Calculated properties

MgAl2GeO6 [R3]
functional: HSE06
calculated bandgap energy: 6.11 eV

Al2Lu2S2F7 [I4/mmm, tetragonal]
functional: r2SCAN
calculated bandgap energy: 0.00 eV

V2O5 [P4122, tetragonal]
functional: HSE06
calculated bandgap energy: 2.85 eV
experiment: V2O5 (Pmmn): band gap 2.23 eV

Cd2Sr3As2Se2 [R-3m, rhombohedral]
functional: G0W0 with spin-orbit coupling
calculated bandgap energy: 1.64 eV

MoIn31Sn16Te16 [P2]
functional: r²SCAN+rVV10
calculated bandgap energy: 0.13 eV

Be2Cu3Th3Si [P-62m, hexagonal]
functional: r2SCAN
calculated bandgap energy: 0.00 eV

AgMnTeO6 [P-31c]
functional: r2SCAN
calculated bandgap energy: 0.00 eV

AlMg2Y3Si2O12 [I41/acd, tetragonal], start: r²SCAN
functional: GW (G₀W₀@r²SCAN)
calculated bandgap energy: 6.83 eV